With PBEsol, we obtain for the (100) facet of Nb6WRh intermetallic (I4/mmm) (film 9.1 angstroms in thickness) a density of states within about 0.2 eV of the Fermi level of 0.981 states/eV per atom.

With r2SCAN, we obtain for the (101) facet of gold silver germanide Au5Ag4Ge (P4/mmm) (film 11.4 angstroms in thickness) a density of states within about 0.2 eV of the Fermi level of 0.311 states/eV per atom.

With HSE06, we obtain for the (100) facet of sodium silver chloride NaAg2Cl3 (I4/mmm) (film 5.8 angstroms in thickness) a surface energy of 0.31 J/m2.

Calculations on the (100) facet of LiO3 (lithium ozonide) (Imm2) (film 4.1 angstroms in thickness) with PBEsol yield a work function of 5.18 eV.

With HSE06@PBE, we obtain for a two-dimensional structure of ordered In0.5Ga0.5S0.5Se0.5 (Cm) (layer number N = 1) a theoretical band gap of 2.51 eV.

With SG4, we obtain for a neutral Ca-on-Zn antisite defect (7-fold site) in calcium zinc silicide Ca2Zn6Si3 (P31m) (33 atoms/cell) a density of states within about 0.4 eV of the Fermi level of 0.256 states/eV per atom.

With HSE06, we obtain for Sn replacing Al in Ti2AlC MAX phase (doped with 12.5% tin) a density of states within about 0.4 eV of the Fermi level of 0.267 states/eV per atom.

Calculations on Fe9Se2S6 (I4/mmm) with PBEsol yield a volume of 13.9 Å³/atom.

With r2SCAN, we obtain for B replacing O in titanium copper oxide Ti4Cu2O (Fd-3m) (1 in every 4 substituted) a substitution energy of 5.15 eV.

With r2SCAN+rVV10, we obtain for ordered Ge0.75Si0.25 (001) (P21/m) (hydrogen-terminated film, 13.0 Å thick) (remark: doubtful: it includes the strain energy of another functional's geometry) a surface energy relative to the bulk and H2 molecules of 0.422 J/m².

With EV93, we obtain for ordered Cs1.5K0.5AgSb0.5As0.5 (Pm) a mean electron mass of 0.47 m_e.

Calculations on the (11-20) surface of AcGaF6 (R-3m) (3.6 Å film) with r2SCAN+D4 yield a theoretical smallest direct gap of 6.826 eV.